Calculated properties

We ran r2SCAN+rVV10//rev-vdW-DF2 on Ir(cod)(a) → Ir(cyclo[CH$_{2}$CH$_{2}$CHCHCH$_{2}$CHCHCH])(a) + H(a) on the Ir(100) facet (cod: 1,5-cyclooctadiene) (remark: the same calculation in rev-vdW-DF2 missed its lab check) and found that its transition-state energy relative to the adsorbed reactant is 0.98 eV.